First-principles data

formula, space group, case, theory, remark, DOS near EF (about ±0.2 eV) [states/eV per atom]
Cd2SSe, R-3m, -, optB88-vdW, doubtful, 0.104
YTi2Si2Sb, P4mm, at 2 GPa, DFT (PBE), -, 0.888